* Y3InN4 [Pmmm]: DFT (r2SCAN) average volume per atom 14.2 Å^3/atom
* Al₂F₁₀FeMn [C2/m, No. 12]: DFT (PBE) modulus of rigidity (Hill average) 41.15 GPa, Young's modulus (Voigt–Reuss–Hill average) 108.0 GPa, Γ-point frequency of the computational cell's topmost phonon branch 686.1 1/cm, largest single-site spin moment (m_max) 4.098 Bohr magnetons
* ordered Al₀.₂₅Ga₀.₇₅P [P4̄3m, No. 215]: DFT (PBEsol) a 5.447 Å, volumetric mass density 3.700 g/cm³, average nearest-neighbor distance 2.358 Å, average distance from Ga to its 4 nearest neighbors 2.358 Å
* GaN [Cmc2₁, No. 36], Mg_Ga, under -1.2% of biaxial strain in the (11-20) plane, 1 in 16: DFT (PBEsol) a 3.227 Å, b 5.444 Å, lattice parameter c 5.121 Å, ⟨d⟩ from the doped site to its 4 NNs 2.030 Å, volumetric strain based on volume per atom 0.583 %
* CoPtGeSi [P21], (100) surface, 4.8 Å film: DFT (PBEsol) computed Eg 0.00 eV
* AlCu [R3̄m, No. 166], (112̄0) surface, 8.2 Å film: DFT (PBEsol) electron work function 4.52 eV
* PSnSr [P4/nmm, No. 129], neutral V_P, 24-atom cell, from the pure elements: DFT (PBEsol) formation energy 1.05 eV
* SiTa₂ [Ibam, No. 72], Ga_Si, under -1% of biaxial strain in the (100) plane, 1 in 8: DFT (r2SCAN) ΔE_sub 0.97 eV
* Au2O3 [Fdd2], (010) surface, 12.8 Å film: DFT (PBEsol) surface energy 1.28 J m-2
* B1 NZr, (110) surface, 11.4 Å film: PW91 electron work function 2.81 eV; vs experiment: NZr (Fm-3m): work function = 3.9 eV
* ordered Zr₀.₇₅Ti₀.₂₅O₂ [I4̄2m, No. 121], neutral Ti_Zr (4-fold site), 24-atom cell, from the pure elements: DFT (r2SCAN) (remark: doubtful: it includes the strain energy of another functional's geometry) formation energy 1.53 eV
* ordered Hf₀.₂₅Zr₀.₇₅S₂ [C222, No. 21]: DFT-LDA average volume per atom 22.0 Å^3/atom
* AlAsGa₂Sb₂ [P3m1, No. 156], (112̄0) surface, 8.6 Å film: revPBE computed Eg 0.94 eV
* BN, atomically thin sheet: rSCAN ionization potential 6.09 eV
* Al3PAsSb [P3m1], (11-20) surface, 4.1 Å film: DFT-LDA electron affinity 3.86 eV
* Al2Cu, (100) film, about 9 Å thick, with Ir for the outermost Al: DFT (PBEsol) mean density of states in a window of roughly ±0.2 eV centred on EF 0.471 states/eV per atom